Calculated properties

According to rev-vdW-DF2, PO* dissociation to O* and P* on the Co(0001) surface (remark: this method missed its lab check) has an activation barrier from the adsorbed reactant of 0.59 eV. At the RPBE//rev-vdW-DF2 level, the reaction CH3Cl* → CH3* + Cl* on Rh(111) (remark: not checked against measurements) shows a reaction energy (each species adsorbed separately) of -0.81 eV.